DFT results

formula; space group; method; remark; magnetic moment per atom [μB/atom]
LaAuOF2; Pnma, orthorhombic; r2SCAN meta-GGA; -; 0.00
MnGe3Se4; R3m, rhombohedral; r2SCAN+rVV10; -; 0.00
Zr3Nb2Ge3B; P63/mcm; r2SCAN meta-GGA; -; 0.00
YAlTe; P4/nmm; r2SCAN+rVV10; -; 0.00
HfBe; Cmcm, orthorhombic; r2SCAN meta-GGA; the magnetic order is undecided; 0.15
Mg3WO6; R3; r2SCAN+rVV10; -; 0.00
TiSb2O5; C2/c, monoclinic; r2SCAN meta-GGA; -; 0.00
HfTc2Si; Fm-3m, cubic; r2SCAN meta-GGA; -; 0.00
MgRuB; P6_222, hexagonal; r2SCAN meta-GGA; -; 0.00
Ra2AcTaO6; R-3, rhombohedral; r2SCAN meta-GGA; -; 0.00
GaOF; Pmn2_1, orthorhombic; rev-vdW-DF2; -; 0.00
Hf2TiGeO8; I-4, tetragonal; r2SCAN+rVV10; -; 0.00